Compound & Symmetry & Theory & Result \\
\hline
CsRbCuAs & P2$_{1}$/m & r2SCAN+rVV10 & electron DOS effective mass 0.41 m₀; effective DOS N$_{c}$ (T = 300 K) 6.5e+18 cm^-3; CB1–CB2 separation 0.57 eV; hole effective mass 1.7 m₀; hole DOS effective mass 1.8 m₀; effective DOS N$_{v}$ (T = 300 K) 5.9e+19 cm^-3 \\
TlHg$_{2}$MnCl$_{8}$ & P-1 & r2SCAN+U+rVV10 & electron DOS effective mass 8.2 m₀; effective DOS N$_{c}$ (T = 300 K) 5.9e+20 cm^-3; energy offset of the next same-spin conduction band 1.49 eV; hole effective mass 8.0 m₀; hole DOS effective mass 8.4 m₀; effective DOS N$_{v}$ (T = 300 K) 6.1e+20 cm^-3 \\
CdPdH2F8 & C2/m & r2SCAN+rVV10 & electron DOS effective mass 8.5 m₀; effective DOS N$_{c}$ (T = 300 K) 6.3e+20 cm^-3; CB1–CB2 separation 0.26 eV; hole effective mass 5.2 m₀; hole DOS effective mass 6.8 m₀; effective DOS N$_{v}$ (T = 300 K) 4.4e+20 cm^-3 \\
RbMgH$_{3}$ & R-3m & DFT-r2SCAN & electron DOS effective mass 0.41 m₀; effective DOS N$_{c}$ (T = 300 K) 6.7e+18 cm^-3; CB1–CB2 separation 1.31 eV; hole effective mass 1.1 m₀; hole DOS effective mass 2.6 m₀; effective DOS N$_{v}$ (T = 300 K) 1.1e+20 cm^-3 \\
HgRuF5 & C2/c & r2SCAN+rVV10 & electron DOS effective mass 1.8 m₀; effective DOS N$_{c}$ (T = 300 K) 5.9e+19 cm^-3; energy offset of the next same-spin conduction band 0.25 eV; hole effective mass 5.4 m₀; hole DOS effective mass 11 m₀; effective DOS N$_{v}$ (T = 300 K) 9.3e+20 cm^-3 \\
CsHgSbTe$_{3}$ & Cmc2$_{1}$ & r2SCAN+rVV10 & electron DOS effective mass 0.73 m₀; effective DOS N$_{c}$ (T = 300 K) 1.6e+19 cm^-3; CB1–CB2 separation 0.73 eV; hole effective mass 0.39 m₀; hole DOS effective mass 0.57 m₀; effective DOS N$_{v}$ (T = 300 K) 1.1e+19 cm^-3 \\
Sr$_{2}$Mg(BO$_{3}$)$_{2}$ & C2/m & DFT-r2SCAN & electron DOS effective mass 0.70 m₀; effective DOS N$_{c}$ (T = 300 K) 1.5e+19 cm^-3; CB1–CB2 separation 0.35 eV; hole effective mass 1.9 m₀; hole DOS effective mass 3.8 m₀; effective DOS N$_{v}$ (T = 300 K) 1.8e+20 cm^-3 \\
NaCeF$_{4}$ & I4$_{1}$/amd & r2SCAN+U & electron DOS effective mass 22 m₀; effective DOS N$_{c}$ (T = 300 K) 2.5e+21 cm^-3; energy offset of the next same-spin conduction band 0.00 eV; absolute energy difference between the majority- and minority-spin conduction band edges 0.85 eV; hole DOS effective mass 31 m₀; effective DOS N$_{v}$ (T = 300 K) 4.2e+21 cm^-3 \\
Tl$_{3}$Nd$_{2}$NpS$_{6}$ & C2/m & r2SCAN+rVV10 & electron DOS effective mass 3.2 m₀; effective DOS N$_{c}$ (T = 300 K) 1.4e+20 cm^-3; energy offset of the next same-spin conduction band 0.03 eV; hole effective mass 6.5 m₀; hole DOS effective mass 5.6 m₀; effective DOS N$_{v}$ (T = 300 K) 3.3e+20 cm^-3 \\
Ba$_{2}$Mg$_{12}$Ge$_{7}$ & P-3 & DFT-r2SCAN & electron DOS effective mass 1.7 m₀; effective DOS N$_{c}$ (T = 300 K) 5.3e+19 cm^-3; CB1–CB2 separation 0.21 eV; hole effective mass 0.45 m₀; hole DOS effective mass 0.56 m₀; effective DOS N$_{v}$ (T = 300 K) 1.1e+19 cm^-3 \\
CsTlFeBr$_{4}$ & P2$_{1}$/m & r2SCAN+U+rVV10 & electron DOS effective mass 16 m₀; effective DOS N$_{c}$ (T = 300 K) 1.6e+21 cm^-3; energy offset of the next same-spin conduction band 0.00 eV; hole effective mass 37 m₀; hole DOS effective mass 12 m₀; effective DOS N$_{v}$ (T = 300 K) 1e+21 cm^-3 \\
Y2Ag3ScTe6 & C2/m & r2SCAN+rVV10 & electron DOS effective mass 1.3 m₀; effective DOS N$_{c}$ (T = 300 K) 3.8e+19 cm^-3; CB1–CB2 separation 0.25 eV; hole effective mass 0.30 m₀; hole DOS effective mass 0.45 m₀; effective DOS N$_{v}$ (T = 300 K) 7.5e+18 cm^-3 \\